First-principles data

Compound & Space group & Case & Method & Remark & Result \\
\hline
zinc-blende InP & F$\bar{4}$3m & vacant P site complexed with Be substituting for In (VP–BeIn), charge state 0 & DFT-r2SCAN & such values missed their lab check, which had only other elements; one k-point can split like atoms by about 0.3 eV & average initial-state P 2p core-level shift (CLS, binding-energy scale) from pristine bulk for 2 atoms in the shell 4.4 Å from the defect center, higher in value of the shell's 2 environments 0.19 eV; initial-state In 3d core-level shift ΔE$_{B}$ with respect to the perfect crystal for the atom at 4.9 Å from the defect centre -0.03 eV; initial-state In 3d core-level shift (CLS) in binding energy vs. pristine bulk, mean over 2 atoms 5.0 Å from the defect centre -0.02 eV; initial-state In 3d core-level shift ΔE$_{B}$ with respect to the perfect crystal for the atom at 5.4 Å from the defect centre -0.14 eV; initial-state P 2p core-level shift ΔE$_{B}$ with respect to the perfect crystal for the atom at 5.6 Å from the defect centre 0.16 eV \\
cubic GaP & - & vacant P site complexed with Zn substituting for Ga (VP–ZnGa), charge state +2 & DFT-r2SCAN & such values missed their lab check, which had only other elements; one k-point can split like atoms by about 0.3 eV & initial-state P 2p core-level shift (CLS) in binding energy vs. pristine bulk, mean over 3 atoms 2.8 Å from the defect centre 0.23 eV; initial-state Ga 2p core-level shift (CLS) in binding energy vs. pristine bulk, mean over 3 atoms 3.6 Å from the defect centre 1.29 eV; initial-state Ga 2p core-level shift (CLS) in binding energy vs. pristine bulk, mean over 3 atoms 4.0 Å from the defect centre 0.40 eV; initial-state P 2p core-level shift (CLS) in binding energy vs. pristine bulk, mean over 2 atoms 4.1 Å from the defect centre 0.72 eV; initial-state Ga 2p core-level shift (CLS) in binding energy vs. pristine bulk, mean over 3 atoms 4.7 Å from the defect centre 0.32 eV; initial-state P 2p core-level shift (CLS) in binding energy vs. pristine bulk, mean over 3 atoms 5.1 Å from the defect centre 0.77 eV \\